Simulation summary

When cubic LaMg5 (F-43m) is calculated with optB86b-vdW, the density of states within about 0.2 eV of the Fermi level is 0.579 states/eV per atom. We ran r²SCAN on rhombohedral Ga5N2PAs2 (R3m) (-2.4% equibiaxial strain in (0001)) and found that its density of states within about 0.2 eV of the Fermi level is 0.055 states/eV per atom, its energy relative to the unstrained cell is 13.29 meV/atom and its mean in-plane stress, positive in tension is -5.245 GPa. We ran r²SCAN on trigonal Co3Zn2Si (P-3m1) and found that its density of states within about 0.2 eV of the Fermi level is 0.354 states/eV per atom. We ran PBEsol on orthorhombic TiMoCo (Imm2) (lattice fixed to that of WMoCo) and found that its density of states within about 0.2 eV of the Fermi level is 1.137 states/eV per atom, its mean Fermi velocity is 2.385 10⁵ m/s, its shear modulus (Hill average) is 55.69 GPa, its Young's modulus (Hill average) is 152.6 GPa, its Poisson's ratio (Hill average) is 0.370 and its longitudinal speed of sound in a polycrystal is 5.769 km/s. When monoclinic NbSn2Se6 (C2/m) is calculated with rVV10, the density of states within about 0.2 eV of the Fermi level is 0.247 states/eV per atom. When orthorhombic Sc2PSe (Pmmn) is calculated with HSE12, the density of states within about 0.2 eV of the Fermi level is 0.232 states/eV per atom. We ran TM on hexagonal HfZrSiP (P-6m2) and found that its density of states within about 0.2 eV of the Fermi level is 0.676 states/eV per atom. When hexagonal TiCo3B2 (P6/mmm) is calculated with PBEsol, the density of states within about 0.2 eV of the Fermi level is 0.603 states/eV per atom, the spin polarisation near the Fermi level is 4.69 %, the shear modulus (Hill average) is 146.2 GPa, the Young's modulus (Hill average) is 371.3 GPa, the elastic constant C11 is 452.4 GPa and the elastic constant C12 is 123.2 GPa. When tetragonal FeIr8 (I4/mmm) is calculated with PBEsol+SOC, the density of states within about 0.2 eV of the Fermi level is 0.976 states/eV per atom, the largest spin moment on one atom is 2.245 μB and the largest orbital moment on one atom, in size is 0.098 μB. When rhombohedral La4Zn2Ga (R-3m) is calculated with SG4, the density of states within about 0.2 eV of the Fermi level is 1.044 states/eV per atom. We ran LDA on hexagonal Sc2NbB6 (P6/mmm) and found that its density of states within about 0.2 eV of the Fermi level is 0.189 states/eV per atom. We ran PBEsol on WNi4Ag3 (I4/mmm) and found that its density of states within about 0.2 eV of the Fermi level is 0.655 states/eV per atom, its shear modulus (Hill average) is 70.40 GPa, its Young's modulus (Hill average) is 187.2 GPa, its elastic constant C11 is 258.2 GPa, its elastic constant C12 is 145.3 GPa and its elastic constant C13 is 157.8 GPa. We ran PBEsol on monoclinic Zr2FeSi2 (C2/m) (uniaxially strained by -1.5% along [001], zero transverse strain) and found that its density of states within about 0.2 eV of the Fermi level is 0.540 states/eV per atom, its energy relative to the unstrained cell is 3.336 meV/atom and its uniaxial stress, positive in tension is -4.706 GPa. When hexagonal Hf4C2AsSe (P-6m2) (-2.25% equibiaxial strain in (0001)) is calculated with LDA, the density of states within about 0.2 eV of the Fermi level is 0.298 states/eV per atom. When MgLa2CoAg (P4/mmm) is calculated with AM05, the density of states within about 0.2 eV of the Fermi level is 0.652 states/eV per atom. When monoclinic Ca2W2N5 (C2/m) (lattice fixed to that of Sr2W2N5) is calculated with vdW-DF-cx, the density of states within about 0.2 eV of the Fermi level is 0.205 states/eV per atom.